Compound  Symmetry  Case  Theory  Minimum distance between the two zinc atoms [Å]
Y-Cu-Zn-Ga compound Y3Cu9ZnGa5  C2/c  far pair  r²SCAN  4.972
ZnCo5Al3Si6 (zinc cobalt aluminum silicide)  C2/m  middle pair  r²SCAN  3.671
Ba7Tl12Zn2S14 (barium thallium zinc sulfide)  P1  far pair  r²SCAN+rVV10  5.920
Sc-Ru-Zn-Ga compound Sc3Ru3ZnGa8  R3m  middle pair  r²SCAN  5.096